First-principles data

gas-phase reaction MoH2Cp2 + HOSiH2OSiH2OH → MoH(OSiH2OSiH2OH)Cp2 + H2, second reactant: a molecular model of a pair of neighbouring silanols; surface modeled: silica by ωB97M-V//ωB97X-D3(BJ) (remark: not checked against measurements; a proton relay through the neighboring OH wasn't searched, and can be far lower) -> enthalpic barrier at 298 K from infinitely separated reactants along the singlet reaction path 146.5 kJ/mol
amorphous HfF4, ligand transfer F* + Hhfac → hfac* + HF, which hands hfac to a top Hf atom (originally bonded to 6 F), 1.39 nm² cell by ωB97M-V//r2SCAN+rVV10 (remark: r2SCAN+rVV10 missed its lab check on barriers; a lower path may exist; one site of one small amorphous model; the product has a lower form; the saddle may be that of another motion) -> overall activation energy with desorption included, taken as the largest climb from any state to a later one 1.89 eV
a single Ir adatom on Ir(111) with Cr in a quarter of its top layer by transition-state theory on RPBE with PBEsol's prefactor (remark: not checked against measurements; the program warned about an electronic state; the added element's arrangement is assumed) -> rate constant k_hop(25 °C) per path, easiest direction 33000 s⁻¹, rate constant k_hop(100 °C) per path, easiest direction 1.2e+06 s⁻¹, rate constant k_hop(250 °C) per path, easiest direction 7.8e+07 s⁻¹, rate constant k_hop(400 °C) per path, easiest direction 7.7e+08 s⁻¹
gas-phase EI fragmentation CH2ClCH2Cl + e⁻ → [CH2Cl]⁺ + CH2Cl + 2e⁻, parent molecule: 1,2-dichloroethane by PBE0-D3(BJ)//ωB97X-D3(BJ) -> thermodynamic threshold (T = 0 K) 12.39 eV
clean Ru(0001) surface versus an a-SiO2 surface with 4.1 OH groups per nm², initial uptake of tricarbonyl(trimethylenemethane)ruthenium after the inhibitor aniline (100 Pa; a layer with a one-molecule gap in each cell wherever it stays), precursor at 10 Pa by transition-state theory on optB88-vdW//r2SCAN+rVV10 (no better than guessing on published processes) (remark: r2SCAN+rVV10 missed its lab check on sticking probabilities; first steps on ideal surfaces, not a film's selectivity; one patch of a glass that a learned potential made; the limits are for a further step that takes 1 s or no time; the reference surface relaxed to a lower form; the slab has a lower form; this approach missed its lab check on selectivity; uptake on Ru(0001) may be too high) -> log10 uptake-rate ratio, Ru(0001) over SiO2, at 250 °C (lower bound) 4.7, log10 uptake-rate ratio, Ru(0001) over SiO2, at 350 °C (lower bound) 4.8, upper bound of log_10(r_Ru(0001)/r_SiO2), r = uptake rate, at 250 °C 6.9, upper bound of log_10(r_Ru(0001)/r_SiO2), r = uptake rate, at 350 °C 8.7
reaction Ru(dmbd)(CO)3* → Ru(CO)3* + dmbd* on Ru(0001) precovered with 10.1 H per nm², 1.59 nm² cell, dmbd: 2,3-dimethylbutadiene by RPBE//rev-vdW-DF2 (remark: the search may have missed a lower arrangement of the layer; a lower path may have been missed; only an estimate, as no saddle converged) -> activation energy (E_a) relative to the adsorbed reactant state 0.35 eV, transition-state energy referenced to the vapour-phase reactant 0.07 eV
amorphous WO3 with an OH density of 4.1 nm⁻², as a model of native W oxide, reaction O-H* + MoO2Cl2 → O-MoO2Cl* + HCl at a full inhibitor layer of acetic acid (bound by AcOH + OH* → C2H3O2* + H2O; 3.4 per nm²), less one molecule per cell,, 1.46 nm² cell, gas at 10 Pa by transition-state theory on optB88-vdW//r2SCAN+rVV10 (remark: not checked against measurements; one patch of a glass that a learned potential made; with estimated vibrations) -> activation energy of the reaction from the adsorbed state, from the local Arrhenius slope at 400 °C 0.87 eV, log10 of the first-order rate constant for reaction of the adsorbed species, in s⁻¹, at 400 °C 6.7, log10 of the backward rate constant (s⁻¹) at 400 °C 10.8, log10 of the reactive sticking coefficient at 400 °C -4.8
bare C54 TiSi2(001) surface, MoCl5 adsorbed on a full inhibitor layer of acetylacetone (enol) (bound by Hacac → C5H7O2* + H*; 2.6 per nm²), less one molecule per cell,, 1.57 nm² cell by rev-vdW-DF2//r2SCAN+rVV10 (remark: not checked against measurements; includes a rearrangement of the surface; the slab has a lower form) -> E_ads of the molecule (negative = bound) -5.26 eV
single Ru adatom on free-standing pristine monolayer 1H-MoS2 under 6% biaxial tensile strain by r2SCAN+rVV10 (remark: this method missed its lab check; may not be converged) -> relative energy of the permeation transition state (reference: isolated atom) -2.85 eV, saddle-point energy for Ru permeation through the sheet, relative to bulk Ru 3.82 eV
a-Al2O3 with OH coverage of 7.2 nm⁻², intact adsorbed imidazole, coverage 0.90 per nm² by r2SCAN on r2SCAN+rVV10 geometries (remark: one small patch, and a learned potential made the glass; the surface is metastable, as it has a lower form) -> ΔE_vac relative to the adsorbate-free surface -1.28 eV
wurtzite GaN, N_i defect, net spin 1 μB at charge 0 and 0 μB at charge -1 by r2SCAN (remark: such values missed their lab check) -> emission FWHM at 0 K for hole capture in charge state -1 0.45 eV
amorphous InZnO_x (In/Zn = 2/1), Zn atom (bonded to 4 O; 2.59 Å from the defect) at interstitial H (charge +1; as a hydroxyl; nearest metals In at 2.6 Å, Zn at 2.6 Å, In at 2.7 Å, In at 3.1 Å and In at 3.2 Å) by r2SCAN (remark: not checked against measurements; a learned potential made the glass; includes a lasting rearrangement of the glass; without the cell's charged background, about 0.2 eV higher per unit of positive charge; with the core hole its sign may differ) -> initial-state contribution to the Zn 1s binding energy shift from the average over Zn atoms in the defect-free film 0.50 eV, initial-state Zn 1s core-level shift (CLS) from the same atom's binding energy in the pristine structure 0.22 eV
polar orthorhombic (Pca21) HfO2 with Y on 12.5% of the cation sites and Nb on 12.5% of the cation sites, stress-free, one quasi-random Hf24Y4Nb4O64 cell, single domain, axis 1 the long one and 3 along the polarization as counted from fluorite by r2SCAN (remark: not checked against measurements) -> piezoelectric coefficient d33 -2.0 pm/V, piezoelectric coefficient d31 -6.7 pm/V, piezoelectric coefficient d32 -2.0 pm/V, piezoelectric coefficient d15 -4.9 pm/V, piezoelectric coefficient d24 8.6 pm/V, piezoelectric strain coefficient d33,f of a laterally clamped film, along c -4.23 pm/V
Cu (#225), Zr_Cu-H_i pair, 108-site supercell, 3.13 Å apart, sharing 3 host neighbours, H beside 6 Cu by r2SCAN -> shortest H-Cu interatomic distance 1.84 angstrom
isolated neutral F–Rb diatomic system, lowest electronic state found, relative to the separate atoms by scalar-relativistic Hartree-Fock (remark: not checked against measurements) -> pair interaction energy at an interatomic distance of 1 Å 52.29 eV, pair interaction energy at an interatomic distance of 1.1 Å 33.10 eV, pair interaction energy at an interatomic distance of 1.2 Å 21.50 eV, pair interaction energy at an interatomic distance of 1.3 Å 14.03 eV, pair interaction energy at an interatomic distance of 1.4 Å 8.844 eV, pair interaction energy at an interatomic distance of 1.5 Å 5.068 eV
MoOBr3* dissociation to MoOBr2* + Br* on C/Mo(110) with 8.9 C atoms/nm², 1.12 nm² cell by harmonic transition-state theory on optB88-vdW//rev-vdW-DF2 (remark: the same calculation in rev-vdW-DF2 missed its lab check on clean surfaces' barriers; the surface itself rearranges; an adsorbed state may be short-lived; the layer has a lower arrangement that the search missed; may include a further rebuilding of the surface) -> base-10 logarithm of the forward reaction rate constant in s⁻¹ at 200 °C 12.4, base-10 logarithm of the forward reaction rate constant in s⁻¹ at 300 °C 12.4, base-10 logarithm of the forward reaction rate constant in s⁻¹ at 400 °C 12.4